According to r2SCAN meta-GGA, DyMgIn (space group P-62m, hexagonal) has a modulus of rigidity (G) of 45 GPa and a tensile modulus of 108 GPa.

According to r2SCAN+rVV10, GdZnGe (space group P63/mmc) has a modulus of rigidity (G) of 63 GPa and a tensile modulus of 152 GPa.

At the r2SCAN meta-GGA level, La2WN3 (space group C2/m, monoclinic) shows a modulus of rigidity (G) of 85 GPa and a tensile modulus of 219 GPa.

At the r2SCAN+rVV10 level, Ta5Mo (space group P4/mmm, tetragonal) shows a modulus of rigidity (G) of 66 GPa and a tensile modulus of 181 GPa.